Calculated properties

Task: estimate the DFT-PBEsol result for Rb₂KPdCl₄F₂ in C2/m, #12 (remark: doubtful: the cell and its end members may not have kept one structure).
Answer: formation energy referenced to the I4/m phases of Rb₂KPdF₆ and Rb₂KPdCl₆ -7.828 meV atom⁻¹